{"compound": "monoclinic intermetallic Au8Ga3Sn2", "space_group": "C2/m", "method": "BEEF-vdW", "density of states within about 0.4 eV of the Fermi level [states/eV per atom]": 0.318}
{"compound": "monoclinic Co3SiGe3", "space_group": "Cm", "method": "DFT (r2SCAN)", "density of states within about 0.4 eV of the Fermi level [states/eV per atom]": 0.750}
{"compound": "trigonal Ti3S5Te", "space_group": "P3m1", "system": "neutral missing Ti atom (site 3 of 3), 36-atom cell", "method": "HISS", "density of states within about 0.4 eV of the Fermi level [states/eV per atom]": 0.136}
{"compound": "orthorhombic scandium sulfide (Sc3S4)", "space_group": "Cmmm", "system": "P dopant on a S site (4-fold site), 6.25% P", "method": "DFT (r2SCAN)", "density of states within about 0.4 eV of the Fermi level [states/eV per atom]": 0.238}
{"compound": "monoclinic zirconium niobium molybdenum carbide (Zr6NbMoC8)", "space_group": "C2/m", "system": "P dopant on a C site (site 2 of 4), 1 in 24", "method": "DFT-PBEsol", "remark": "doubtful: the cells may differ in a second way, such as a distortion that only some of them made, so their differences needn't come from the stated change", "density of states within about 0.4 eV of the Fermi level [states/eV per atom]": 0.235}
{"compound": "Sn2Ge3", "space_group": "C2/m", "method": "DFT-PBEsol", "density of states within about 0.4 eV of the Fermi level [states/eV per atom]": 0.127}
{"compound": "tetragonal intermetallic WRh2", "space_group": "I41/amd", "method": "rev-vdW-DF2", "density of states within about 0.4 eV of the Fermi level [states/eV per atom]": 0.764}
{"compound": "trigonal Pd3Pt3Ge2Si", "space_group": "P3", "system": "neutral missing Pt atom, 27-atom cell", "method": "OFR2", "density of states within about 0.4 eV of the Fermi level [states/eV per atom]": 0.241}